| compound | symmetry | functional | remark | result |
|---|---|---|---|---|
| chromium(III) sulfide (Cr<sub>2</sub>S<sub>3</sub>) | C2/m, No. 12 | r2SCAN meta-GGA | - | volume 17.6 Å³ per atom |
| VTeS | P2<sub>1</sub>/m, No. 11 | r2SCAN meta-GGA | - | volume 23.8 Å³ per atom |
| HfCrCuSe<sub>4</sub> | Imma, No. 74 | r2SCAN meta-GGA | - | volume 21.7 Å³ per atom |
| VInI<sub>3</sub> | R-3, No. 148 | r2SCAN+rVV10 | the magnetic order is undecided | net moment 0.60 μB per atom |
| HfLu<sub>2</sub>O<sub>4</sub>S | Cmcm, No. 63 | r2SCAN meta-GGA | - | density 9.43 g/cm³; energy above competing phases 99 meV/atom; cohesive energy 7.15 eV/atom |
| KNaZrF6 | P4/nmm | r2SCAN meta-GGA | - | volume 17.2 Å³ per atom |
| AlCdLiP<sub>2</sub> | P-4m2, No. 115 | HSE06 hybrid DFT | - | calculated band gap 1.73 eV |
| VMnNa<sub>2</sub>O<sub>4</sub> | Pc, No. 7 | r2SCAN meta-GGA | - | calculated band gap 0.50 eV |
| PdMgF<sub>6</sub> | R-3, No. 148 | r2SCAN+rVV10 | - | net moment 0.00 μB per atom |
| IrY<sub>3</sub> | Pnma, No. 62 | r2SCAN meta-GGA | - | energy of formation -0.60 eV per atom |
| AuLi<sub>3</sub>O<sub>2</sub> | Ibam, No. 72 | HSE06+D3 | - | energy of formation -1.45 eV per atom |
| TiNb3 | Fm-3m | r2SCAN meta-GGA | - | net moment 0.33 μB per atom |